Simulation summary

Within MACE-MPA-0 (machine-learned potential), BaRhZn2 (R-3m) is found to have a lowest optical phonon at the zone centre (negative if imaginary) of 42.67 cm⁻¹.